Computed values

Formula	System	Method	Remark	ΔV_vac relative to the unmodified surface, referenced to the bulk-like potential in the slab interior [eV]
Si(111), each top Si atom capped by one F, after adsorption of 3.5 F nm⁻²	1.15 nm² supercell	rev-vdW-DF2//r2SCAN+rVV10	a rebuilt layer, which a real surface needn't reach; r2SCAN+rVV10 missed its lab check on level shifts	-0.28